1. clean Co(0001), F atom (bonded to 3 Co of the surface; one of 2 alike) of reacted XeF2 (split into Xe (with no bond to the surface) and 2 × F (on Co)), at a coverage of 1.19/nm²: r2SCAN+rVV10 (remark: other products may be lower) distance from F to the nearest surface Co atom 2.00 Å, d_max(F–Co_surf) 2.06 Å, Δz above the uppermost heavy atom of the adsorbate-free surface 1.5 Å